Computed values

formula & case & functional & remark & result \\
\hline
V_O defect in amorphous In-Sc oxide, In/Sc = 5/1 & average over sites & HSE06 (relaxed in HSE06) & a learned potential made the glass; probably too shallow; leaves out levels buried in the valence band, so may be too shallow & occupied KS defect level relative to the CBM, charge state 0 -1.24 eV \\
oxygen vacancy in 3:1:2 amorphous In-Al-Zn oxide (In:Al:Zn cation ratio) & average over sites & DD-PBE0 & a learned potential made the glass; leaves out levels buried in the valence band, so may be too shallow; some of its traps are shallow in r2SCAN, and may ionise in a larger cell & occupied KS defect level relative to the CBM, charge state 0 -2.04 eV \\
hydrogen-occupied oxygen vacancy (one H) in a-Al-Sn-Zn-O, metal atomic ratio Al:Sn:Zn = 1:2:4 & average over sites & HSE06 hybrid DFT & a learned potential made the glass; not checked against measurements; leaves out levels buried in the valence band, so may be too shallow; some of its traps are shallow in r2SCAN, and may ionise in a larger cell & occupied KS defect level relative to the CBM, charge state -1 -1.02 eV \\
V_O defect in amorphous In-Y oxide, In/Y = 5/1 & average over sites & HISS & a learned potential made the glass; leaves out levels buried in the valence band, so may be too shallow; some of its traps are shallow in r2SCAN, and may ionise in a larger cell & occupied KS defect level relative to the CBM, charge state 0 -1.35 eV \\